When the (110) surface of RuPdAl2 (space group P4/mmm) (ending in RuPdAl2 over RuPdAl2) is calculated with r2SCAN, the outward displacement of the outermost Ru atoms relative to the slab centre is -0.02 Å, the outward displacement of the outermost Pd atoms relative to the slab centre is -0.10 Å and the outward displacement of the outermost Al atoms relative to the slab centre is -0.01 Å.
We ran r2SCAN with HSE06 band edges on substitutional fluorine on the oxygen site (F$_\text{O}$) in BaZrO$_{3}$ (space group I4/mcm) (site 4a at 0 0 0.25, in the growth that favours it most) (remark: further charges may be stable) and found that its defect formation energy at the valence band maximum (q = +1) is -3.72 eV and its defect formation energy at the valence band maximum (q = 0) is 0.97 eV.